Computed values

NbMo4Co (space group F-43m) was studied in PET-OMat-S (machine-learned potential) (remark: not the ground state), where its minimum optical phonon frequency ω$_{min}$ at the Γ point (imaginary modes negative) equals 36.39 cm^-1.
Within SevenNet-l3i5 (machine-learned potential), Mn6NO (space group R-3) (remark: not the ground state) is found to have a minimum optical phonon frequency ω$_{min}$ at the Γ point (imaginary modes negative) of 132.0 cm^-1.